First-principles data

crystal; space group; case; functional; remark; result; observed
MgTe; P4₂/mnm, #136; -; HSE06; -; "strong-absorption edge at α = 10 × 10⁴ cm⁻¹ 4.191 eV; reflectance (589 nm) 15.64 %; refractive index n (λ = 589 nm) 2.309; extinction coefficient κ (λ = 589 nm) 0.000; refractive index n (λ = 193 nm) 2.190; extinction coefficient κ (λ = 193 nm) 2.126"; -
Na₂Se₅; C2/m, #12; +2.25% shear deformation between [001] and [010]; r²SCAN; -; "strong-absorption edge at α = 10 × 10⁴ cm⁻¹ 1.526 eV; reflectance (589 nm) 44.22 %; refractive index n (λ = 589 nm) 4.211; extinction coefficient κ (λ = 589 nm) 1.745; refractive index n (λ = 193 nm) 1.641; extinction coefficient κ (λ = 193 nm) 1.130"; -
SnRb₂H₅F; I4mm, #107; [100] axis strained uniaxially by +2.25%; TASK; -; "strong-absorption edge at α = 10 × 10⁴ cm⁻¹ 6.620 eV; reflectance (589 nm) 4.601 %; refractive index n (λ = 589 nm) 1.546; extinction coefficient κ (λ = 589 nm) 0.000; refractive index n (λ = 193 nm) 1.935; extinction coefficient κ (λ = 193 nm) 0.061"; -
MgVO3; Cmcm; -3% biaxial strain in the (010) plane, other dimensions held; DSH; -; "strong-absorption edge at α = 10 × 10⁴ cm⁻¹ 7.546 eV; reflectance (589 nm) 5.723 %; refractive index n (λ = 589 nm) 1.629; extinction coefficient κ (λ = 589 nm) 0.000; refractive index n (λ = 193 nm) 1.786; extinction coefficient κ (λ = 193 nm) 0.000"; -
InAl5P2As4; P3m1; -0.5% biaxial strain in the (0001) plane; DD-PBE0; -; "strong-absorption edge at α = 10 × 10⁴ cm⁻¹ 3.116 eV; reflectance (589 nm) 27.79 %; refractive index n (λ = 589 nm) 3.228; extinction coefficient κ (λ = 589 nm) 0.054; refractive index n (λ = 193 nm) 1.650; extinction coefficient κ (λ = 193 nm) 2.873"; -
Sc₂Ge₂O₅; P3̄m1, #164; -; r2SCAN+rVV10; doubtful: the k-mesh, or the interpolation on it, may be too coarse; strong-absorption edge at α = 10 × 10⁴ cm⁻¹ 2.473 eV; -
Sc₂S₃; Fddd, #70; -; GGA-PBEsol; -; "strong-absorption edge at α = 10 × 10⁴ cm⁻¹ 2.017 eV; reflectance (589 nm) 39.40 %; refractive index n (λ = 589 nm) 4.248; extinction coefficient κ (λ = 589 nm) 0.707; refractive index n (λ = 193 nm) 1.790; extinction coefficient κ (λ = 193 nm) 1.741"; -
CuAu-ordered CuInS2; P-4m2; -; r²SCAN; -; "strong-absorption edge at α = 10 × 10⁴ cm⁻¹ 1.932 eV; reflectance (589 nm) 26.16 %; refractive index n (λ = 589 nm) 2.924; extinction coefficient κ (λ = 589 nm) 0.664; refractive index n (λ = 193 nm) 2.122; extinction coefficient κ (λ = 193 nm) 2.013"; CuInS2 (chalcopyrite, I-42d): refractive index 2.6
AgHgS; Ima2; -; HSE06+D3(BJ); -; "strong-absorption edge at α = 10 × 10⁴ cm⁻¹ 2.244 eV; reflectance (589 nm) 33.16 %; refractive index n (λ = 589 nm) 3.705; extinction coefficient κ (λ = 589 nm) 0.188; refractive index n (λ = 193 nm) 1.708; extinction coefficient κ (λ = 193 nm) 1.720"; -
YNaSSe; R3m, #160; -; DD-r2SCANH; -; "strong-absorption edge at α = 10 × 10⁴ cm⁻¹ 4.398 eV; reflectance (589 nm) 15.26 %; refractive index n (λ = 589 nm) 2.282; extinction coefficient κ (λ = 589 nm) 0.000; refractive index n (λ = 193 nm) 2.634; extinction coefficient κ (λ = 193 nm) 0.916"; -
Al₃B₃N₃SbP₂; P31m, #157; (0001) in-plane biaxial strain of -0.75%; r²SCAN; -; "strong-absorption edge at α = 10 × 10⁴ cm⁻¹ 2.859 eV; reflectance (589 nm) 25.88 %; refractive index n (λ = 589 nm) 3.068; extinction coefficient κ (λ = 589 nm) 0.081; refractive index n (λ = 193 nm) 2.496; extinction coefficient κ (λ = 193 nm) 1.454"; -
AlAsSiS; P3m1; +1% biaxial strain in the (0001) plane, other dimensions held; HSE06+D3; -; "strong-absorption edge at α = 10 × 10⁴ cm⁻¹ 3.276 eV; reflectance (589 nm) 22.61 %; refractive index n (λ = 589 nm) 2.813; extinction coefficient κ (λ = 589 nm) 0.000; refractive index n (λ = 193 nm) 2.339; extinction coefficient κ (λ = 193 nm) 1.921"; -
In₆PAs₅; R3, #146; -; HSE06; -; "strong-absorption edge at α = 10 × 10⁴ cm⁻¹ 2.404 eV; reflectance (589 nm) 30.17 %; refractive index n (λ = 589 nm) 3.411; extinction coefficient κ (λ = 589 nm) 0.287; refractive index n (λ = 193 nm) 1.509; extinction coefficient κ (λ = 193 nm) 2.592"; -
Pb₂BaTe₃; P3̄m1, #164; -; LDA; -; "strong-absorption edge at α = 10 × 10⁴ cm⁻¹ 1.763 eV; reflectance (589 nm) 53.53 %; refractive index n (λ = 589 nm) 5.878; extinction coefficient κ (λ = 589 nm) 1.812; refractive index n (λ = 193 nm) 1.388; extinction coefficient κ (λ = 193 nm) 1.265"; -
TiMg₈Si₃O₁₆; Pm, #6; -; revTPSS; -; "strong-absorption edge at α = 10 × 10⁴ cm⁻¹ 5.311 eV; reflectance (589 nm) 8.121 %; refractive index n (λ = 589 nm) 1.797; extinction coefficient κ (λ = 589 nm) 0.000; refractive index n (λ = 193 nm) 2.256; extinction coefficient κ (λ = 193 nm) 0.458"; -
SnGa₂MgO₆; P3̄m1, #164; -; rev-vdW-DF2; -; "strong-absorption edge at α = 10 × 10⁴ cm⁻¹ 3.947 eV; reflectance (589 nm) 12.45 %; refractive index n (λ = 589 nm) 2.063; extinction coefficient κ (λ = 589 nm) 0.207; refractive index n (λ = 193 nm) 2.073; extinction coefficient κ (λ = 193 nm) 0.508"; -
Na2PbSiSe4; I-42m; -; HSE06; -; "strong-absorption edge at α = 10 × 10⁴ cm⁻¹ 2.363 eV; refractive index n (λ = 589 nm) 2.798; refractive index n (λ = 193 nm) 1.763; extinction coefficient κ (λ = 193 nm) 1.446"; -
ordered W₀.₇₅Mo₀.₂₅O₃; I4mm, #107; [100] axis strained uniaxially by +2.4%; evGW0@r2SCAN; -; "strong-absorption edge at α = 10 × 10⁴ cm⁻¹ 2.300 eV; reflectance (589 nm) 25.85 %; refractive index n (λ = 589 nm) 3.054; refractive index n (λ = 193 nm) 1.206; extinction coefficient κ (λ = 193 nm) 1.246"; -
Sn₂PbSrO₆; I4̄2m, #121; (100) in-plane biaxial strain of +3%; MN15-L; -; "strong-absorption edge at α = 10 × 10⁴ cm⁻¹ 4.127 eV; reflectance (589 nm) 14.12 %; refractive index n (λ = 589 nm) 2.204; extinction coefficient κ (λ = 589 nm) 0.000; refractive index n (λ = 193 nm) 2.111; extinction coefficient κ (λ = 193 nm) 1.005"; -
In2Al5P6As; R3m; -; PBE0-1/3; -; "strong-absorption edge at α = 10 × 10⁴ cm⁻¹ 4.665 eV; reflectance (589 nm) 20.73 %; refractive index n (λ = 589 nm) 2.672; extinction coefficient κ (λ = 589 nm) 0.000; refractive index n (λ = 193 nm) 3.784; extinction coefficient κ (λ = 193 nm) 3.146"; -
hexagonal LiO; -; -; r²SCAN; -; "strong-absorption edge at α = 10 × 10⁴ cm⁻¹ 4.868 eV; reflectance (589 nm) 7.886 %; refractive index n (λ = 589 nm) 1.781; extinction coefficient κ (λ = 589 nm) 0.000; refractive index n (λ = 193 nm) 1.514; extinction coefficient κ (λ = 193 nm) 0.172"; -
cubic ReK₂Cl₆; -; -; MVS; not the ground state; "strong-absorption edge at α = 10 × 10⁴ cm⁻¹ 3.783 eV; reflectance (589 nm) 9.613 %; refractive index n (λ = 589 nm) 1.899; extinction coefficient κ (λ = 589 nm) 0.000; refractive index n (λ = 193 nm) 1.737; extinction coefficient κ (λ = 193 nm) 0.687"; -
Pb₂GeO₄; I4/mmm, #139; -; LAK; -; "strong-absorption edge at α = 10 × 10⁴ cm⁻¹ 3.700 eV; reflectance (589 nm) 19.01 %; refractive index n (λ = 589 nm) 2.546; extinction coefficient κ (λ = 589 nm) 0.000; refractive index n (λ = 193 nm) 2.653; extinction coefficient κ (λ = 193 nm) 1.533"; -
InGa6P4Sb3; Cm; +1% uniaxial strain along [010]; GGA-PBEsol; -; "strong-absorption edge at α = 10 × 10⁴ cm⁻¹ 1.633 eV; reflectance (589 nm) 43.98 %; refractive index n (λ = 589 nm) 4.532; extinction coefficient κ (λ = 589 nm) 1.324; refractive index n (λ = 193 nm) 0.879; extinction coefficient κ (λ = 193 nm) 2.468"; -